{"formula": "(010)-oriented YSc4N5 surface", "sg": "#71", "case": "9.2 Å film", "xc": "revTPSS", "EA [eV]": 3.23}
{"formula": "Li2ZnSi3", "sg": "P3m1", "case": "(11-20) surface, 6.1 Å film", "xc": "PBEsol", "near-Fermi-level density of states (DOS, window half-width ≈ 0.2 eV) [states/eV per atom]": 0.367}